DFT results

r²SCAN+rVV10 predicts that BiRuO5 [Cc] has a volume of 11.8 Å³/atom.
DFT-r2SCAN predicts that CaMgRh2O5 [C2/m] has a volume of 11.6 Å³/atom.
DFT-r2SCAN gives BaAg3P [Cmcm] a volume of 24.3 Å³/atom.
DFT-r2SCAN predicts that Ge3MoN4 [R-3m] has a volume of 12.3 Å³/atom.
r²SCAN+rVV10 predicts that Co2NiP [I-4] has a volume of 10.6 Å³/atom.
r²SCAN+rVV10 gives PdGa2S4 [Cmmm] (spin polarisation off) a volume of 19.0 Å³/atom.
r²SCAN+U predicts that Cu2NiO3 [P-1] has a volume of 9.9 Å³/atom.
DFT-r2SCAN predicts that Sr3Tm2Si5 [P21/m] has a volume of 25.3 Å³/atom.
r²SCAN+U predicts that ZrTiO3 [P-1] has a volume of 12.2 Å³/atom.
DFT-r2SCAN predicts that Ti2CrSn4 [Pbcm] has a volume of 21.1 Å³/atom.
DFT-r2SCAN predicts that Ba3Mn4Zn4As4Te5 [P-4m2] has a volume of 26.9 Å³/atom.
DFT-r2SCAN predicts that InRuO3 [Pnma] has a volume of 11.1 Å³/atom.
DFT-r2SCAN gives Hf5Ti2B2 [P2_1/m] a volume of 17.1 Å³/atom.
DFT-r2SCAN predicts that Y5B2 [P2_1/c] has a volume of 25.0 Å³/atom.
r²SCAN+rVV10 gives Mn5TeCl9 [P-3m1] a volume of 23.1 Å³/atom.
r²SCAN+D4 predicts that TiHg2 [P6/mmm] has a volume of 19.9 Å³/atom.
DFT-r2SCAN gives Sr2FeRuO6 [Fm-3m] a volume of 12.1 Å³/atom.
DFT-r2SCAN predicts that Li2Ru2BAs2 [I4/mmm] has a volume of 15.3 Å³/atom.
DFT-r2SCAN gives BaFeSn [Cmcm] a volume of 30.1 Å³/atom.
DFT-r2SCAN predicts that WMo2N3 [P-31m] has a volume of 11.0 Å³/atom.
DFT-r2SCAN predicts that CaZrSe3 [R-3] has a volume of 27.4 Å³/atom.
DFT-r2SCAN gives BeB4C2N2 [Pnma] a volume of 8.1 Å³/atom.
DFT-r2SCAN gives ScCr2Co [F-43m] a volume of 14.9 Å³/atom.
DFT-r2SCAN gives GaAl2BN4 [Pc] a volume of 10.1 Å³/atom.
DFT-r2SCAN gives YSc2Ge [Pnma] a volume of 23.8 Å³/atom.
DFT-r2SCAN predicts that GaNbWO6 [P-1] has a volume of 10.9 Å³/atom.
DFT-r2SCAN gives Al2(N3)3N [R-3m] a volume of 34.0 Å³/atom.
optB86b-vdW predicts that SnSb4Se4 [P-3m1] has a volume of 28.0 Å³/atom.
r²SCAN+rVV10 gives Rb5K4Pt2C4I5 [C2/m] a volume of 36.7 Å³/atom.
DFT-r2SCAN gives Zn2N [R-3m] a volume of 12.7 Å³/atom.
r²SCAN+rVV10 gives BiMoS3 [P1] a volume of 22.7 Å³/atom.
r²SCAN+U predicts that Mn2HfF12 [R-3] has a volume of 14.0 Å³/atom.